DFT results

hexagonal TaB<sub>2</sub> (P6/mmm), Cl diffusing interstitially, highest saddle point for diffusion in the (001) plane, Cl coordinated by 2 B and 2 Ta by r2SCAN (remark: the real crystal is probably full of vacancies, unlike this ideal one) -> shortest Cl-B distance 1.71 Å, shortest Cl-Ta distance 2.20 Å, distance of Cl from the nearest ideal B site 1.10 Å, length of Cl's hop 0.98 Å